Calculations on AgAsS₂ (Cc) with DD-r²SCANH with spin-orbit coupling yield a DD-r²SCANH Eg(min. direct) − Eg(fundamental) of 0.41 eV.
With DD-r²SCANH, we obtain for AlLiSi₂C₃ (Cmc2₁) a DD-r²SCANH Eg(min. direct) − Eg(fundamental) of 0.00 eV.
Calculations on TiZr₂GeO₈ (I4̄2m) with DD-r²SCANH with spin-orbit coupling yield a DD-r²SCANH Eg(min. direct) − Eg(fundamental) of 0.00 eV.
Calculations on SiO₄Se (Pnma) with DD-r²SCANH with spin-orbit coupling yield a DD-r²SCANH Eg(min. direct) − Eg(fundamental) of 0.04 eV.
With DD-r²SCANH with spin-orbit coupling, we obtain for Tc₃Mo₃InSe₈ (R3) a DD-r²SCANH Eg(min. direct) − Eg(fundamental) of 0.08 eV.
Calculations on AcLaO₂Te (Pmmn) with DD-r²SCANH with spin-orbit coupling yield a DD-r²SCANH Eg(min. direct) − Eg(fundamental) of 0.00 eV.
Calculations on ZnMoO4 (I-4) with DD-r²SCANH with spin-orbit coupling yield a DD-r²SCANH Eg(min. direct) − Eg(fundamental) of 0.00 eV.
Calculations on Be₂GeS₄ (P4̄2m) with DD-r²SCANH with spin-orbit coupling yield a DD-r²SCANH Eg(min. direct) − Eg(fundamental) of 0.00 eV.
With DD-r²SCANH with spin-orbit coupling, we obtain for MgAlAsSe (R3m) a DD-r²SCANH Eg(min. direct) − Eg(fundamental) of 0.08 eV.
Calculations on ZnAg₂I₄ (Fd3̄m) with DD-r²SCANH with spin-orbit coupling yield a DD-r²SCANH Eg(min. direct) − Eg(fundamental) of 0.00 eV.
Calculations on SrCs₂GeO₄ (P2₁/m) with DD-r²SCANH with spin-orbit coupling yield a DD-r²SCANH Eg(min. direct) − Eg(fundamental) of 0.00 eV.
Calculations on β-NaFeO2-type ZnGeN₂ with DD-r²SCANH with spin-orbit coupling yield a DD-r²SCANH Eg(min. direct) − Eg(fundamental) of 0.00 eV.
Calculations on LiVO3 (R3c) with DD-r²SCANH yield a DD-r²SCANH Eg(min. direct) − Eg(fundamental) of 0.30 eV.
With DD-r²SCANH with spin-orbit coupling, we obtain for Be3TeO6 (R-3) a DD-r²SCANH Eg(min. direct) − Eg(fundamental) of 0.12 eV.
With DD-r²SCANH with spin-orbit coupling, we obtain for W2TeSeS2 (Cm) a DD-r²SCANH Eg(min. direct) − Eg(fundamental) of 0.21 eV.
With DD-r²SCANH with spin-orbit coupling, we obtain for Pb₂SiS₄ (Fddd) a DD-r²SCANH Eg(min. direct) − Eg(fundamental) of 0.00 eV.
With DD-r²SCANH, we obtain for AlB₄P₄N (R3m) a DD-r²SCANH Eg(min. direct) − Eg(fundamental) of 0.93 eV.
With DD-r²SCANH, we obtain for Be₂B₂O₅ (Cc) a DD-r²SCANH Eg(min. direct) − Eg(fundamental) of 0.00 eV.
With DD-r²SCANH with spin-orbit coupling, we obtain for TiPb₂O₄ (P4₂/mbc) a DD-r²SCANH Eg(min. direct) − Eg(fundamental) of 0.11 eV.
Calculations on Be₂GeSiN₄ (I4̄2m) with DD-r²SCANH with spin-orbit coupling yield a DD-r²SCANH Eg(min. direct) − Eg(fundamental) of 0.00 eV.
Calculations on TaInO₄ (I4₁md) with DD-r²SCANH with spin-orbit coupling yield a DD-r²SCANH Eg(min. direct) − Eg(fundamental) of 0.00 eV.
Calculations on BeAlSnP3 (Imm2) with DD-r²SCANH with spin-orbit coupling yield a DD-r²SCANH Eg(min. direct) − Eg(fundamental) of 0.21 eV.
With DD-r²SCANH with spin-orbit coupling, we obtain for LiCuO (I41/acd) a DD-r²SCANH Eg(min. direct) − Eg(fundamental) of 0.41 eV.
Calculations on andalusite (Al₂SiO₅) with DD-r²SCANH yield a DD-r²SCANH Eg(min. direct) − Eg(fundamental) of 0.00 eV.